r2SCAN gives TlSe in Fm-3m a density of 8.65 g/cm³, an energy above competing phases of 44 meV/atom, a cohesive energy of 2.64 eV/atom and a states at Fermi level of 0.57 per eV per atom. As measured, TlSe (tetragonal, I4/mcm) has a density of 8.2 g/cm³.